Q: What does PBEsol give for Cu2InO4Sc(010) surface (C2/m) (8.1 Å film)?
A: The electron affinity is 3.48 eV.

Q: What does HSE06@PBE give for an isolated sheet of HfSSe (P3m1) (3 layers)?
A: The electron affinity is 4.73 eV.